Simulation summary

When SbScSe2Te in Cm, No. 8 is calculated with r²SCAN+D3(BJ), the lowest optical phonon at the zone centre (negative if imaginary) is 44.95 cm⁻¹.

When LiVOsSn in F-43m is calculated with PET-MAD-S 1.6 (machine-learned potential), the lowest optical phonon at the zone centre (negative if imaginary) is 165.9 cm⁻¹, the mean lattice thermal conductivity at 300 K is 2.957 W/(m K) and the mean lattice thermal conductivity at 300 K with a single isotope of each element is 2.981 W/(m K).

We ran PBEsol on NbAlN2 in P3m1, No. 156 and found that its calculated band gap is 0.00 eV.

We ran PBEsol on VP4 in C2/c and found that its volume is 15.3 Å³/atom.